## Mo3SSe4Te in Cm, -3.6% biaxial strain in (100), no Poisson relaxation
PET-OMat-S+D3(BJ) (machine-learned potential) results
lowest optical phonon at the zone centre (negative if imaginary): 88.67 cm⁻¹

## AgCuCdGeS4 in I-4
PET-MAD-S 1.6 (machine-learned potential) results
volume: 21.3 Å³ per atom

## Ba2N2I in C2/c
PET-OMat-S (machine-learned potential) results
bulk modulus: 30 GPa

## Ni3PdSi8 in Pm-3m
GGA-PBEsol results
volume: 13.8 Å³ per atom

## B4N3As in P3m1
BLYP results
density of states within about 0.2 eV of the Fermi level: 0.122 states/eV per atom

## BeZnSi2Sb4 in I-4
GGA-PBEsol results
remark: doubtful
mean electronic relative permittivity: 15.35
long-wavelength refractive index (mean over directions): 3.918

## TiCoPtGa in I-4m2, under 4 GPa
TM results
density of states within about 0.2 eV of the Fermi level: 0.328 states/eV per atom
mean Fermi velocity: 2.402 10⁵ m/s

## HfZr2O6 in Cm
CAM-B3LYP results
computed smallest direct gap: 9.093 eV